DFT results

Al1 Co1 Fe1 V1 (110) surface in F$\bar{4}$3m, 4.0 Å film by DFT (LDA) -> ⟨d$_{NN}$⟩ 2.242 Å, distance between the top and bottom atomic planes of the slab 2.452 Å, smallest interatomic separation 2.148 Å
YAlO3 in R-3c, (11-20) surface, 5.3 Å film by PBE0@PBE -> calculated minimum direct band gap 6.296 eV